Simulation summary

Q: What does GGA-PBEsol give for YPd3Se4 (space group Pm-3n)?
A: The computed gap between filled and empty levels is 0.000 eV.

Task: estimate the r²SCAN+D3(BJ) result for a neutral platinum-site vacancy (next to 10 Mo and 2 W) in WMo8Pt3 (space group P2/m) (24-atom cell).
Answer: density of states within about 0.4 eV of the Fermi level 0.863 states/eV per atom

Task: estimate the PBEsol+DMFT result for a neutral cobalt-site vacancy in Hf2CoNiSi2 (space group R3m) (24-atom cell).
Answer: largest lasting moment of a d shell in the paramagnet 0.267 μB and largest instantaneous moment of a d shell 1.390 μB

Task: estimate the HSE12 result for a (100) film of Rb2NaMnF6 (about 12 Å thick, with H for the outermost F).
Answer: electron affinity 4.81 eV

Task: estimate the optB86b-vdW result for La6RhSb2 (space group P31m).
Answer: density of states within about 0.4 eV of the Fermi level 1.178 states/eV per atom

Task: estimate the GGA-PBEsol result for the Ag4Cu5(001) surface (space group P-1) (5.8 Å film) (remark: doubtful).
Answer: density of states within about 0.2 eV of the Fermi level 0.298 states/eV per atom

Q: What does HSEsol give for the (110) surface of Y3ScAl4 (space group P4/mmm) (12.4 Å film)?
A: The computed band gap is 0.00 eV.

Task: estimate the TM result for InAlPAs (space group Cm) (remark: doubtful: it includes the strain energy of another functional's geometry).
Answer: energy of formation -0.30 eV/atom

Task: estimate the r²SCAN+rVV10 result for substitutional aluminum on the gallium site (site 4 of 5) in In3Ga5P7As (space group Pmm2) (1 in 10).
Answer: substitution energy -0.40 eV

Q: What does HSE give for substitutional sodium on the potassium site in KAcCl4 (space group P4/mmm) (12.5% Na)?
A: The computed widest gap near the Fermi level is 5.837 eV and the computed gap between filled and empty levels is 5.837 eV.

Task: estimate the HSE result for the La4CoTe2(100) surface (space group I4/mmm) (7.3 Å film).
Answer: work function 2.71 eV

Q: What does BEEF-vdW give for CoAl3 (space group P63/mmc)?
A: The bulk modulus is 127 GPa.

Task: estimate the r²SCAN result for Fe7InN2 (space group Fm-3m).
Answer: lattice constant a 7.696 Å, density 7.776 g/cm³, mean distance to the nearest neighbour 2.084 Å and mean distance from N to its 6 nearest neighbours 1.924 Å

Q: What does GGA-PBEsol give for the CaNbBi2O8(010) surface (space group Cmmm) (3.6 Å film)?
A: The density of states within about 0.2 eV of the Fermi level is 0.543 states/eV per atom.

Q: What does GGA-PBEsol give for Ir3ZnGa2 (space group P4/mmm) (remark: without LO-TO splitting)?
A: The top optical phonon is 257 cm-1.

Q: What does r²SCAN give for a neutral lanthanum antisite on the platinum site (site 2 of 3) in La2Pt4Zn3Al (space group P-4m2) (30-atom cell)?
A: The density of states within about 0.4 eV of the Fermi level is 0.601 states/eV per atom.

Task: estimate the GGA-PBEsol result for the Ga5Ge(010) surface (space group Cmmm) (6.0 Å film) (remark: doubtful).
Answer: work function 4.50 eV

Q: What does DFT-LDA give for AgInSeTe (space group R3m)?
A: The density of states within about 0.2 eV of the Fermi level is 0.292 states/eV per atom and the mean Fermi velocity is 3.189 10⁵ m/s.

Task: estimate the HSE result for PbClI (space group P4/nmm).
Answer: computed smallest direct gap 3.479 eV

Task: estimate the GGA-PBEsol result for La4Ni5PtMn2Si8 (space group I-42m).
Answer: density of states within about 0.4 eV of the Fermi level 0.567 states/eV per atom, spin polarisation near the Fermi level -2.50 %, largest spin moment on one atom 2.395 μB and energy of mixing from La2Ni3MnSi4 and La2Pt3MnSi4 in the P-4m2 structure -13.32 meV/atom

Q: What does optB86b-vdW give for a neutral hydrogen-site vacancy in SrAsH (space group R3m) (48-atom cell, from the pure elements) (remark: doubtful: it includes the strain energy of another functional's geometry)?
A: The defect formation energy is 0.51 eV.

Q: What does r²SCAN give for a neutral barium-site vacancy (8-fold site) in Ba4Mg5La (space group P4/mmm) (40-atom cell)?
A: The mean outward shift of the defect site's first shell of neighbours is -0.775 Å and the largest shift of a host atom is 0.784 Å.

Q: What does BEEF-vdW give for chrome carbide (Cr3C2) (space group Cmcm)?
A: The density of states within about 0.4 eV of the Fermi level is 0.798 states/eV per atom.

Task: estimate the r²SCAN result for the TiAlV2C4(010) surface (space group C2/m) (7.4 Å film).
Answer: mean distance to the nearest neighbour 1.992 Å, distance between the film's outermost nuclei 6.130 Å and shortest distance between two atoms 1.906 Å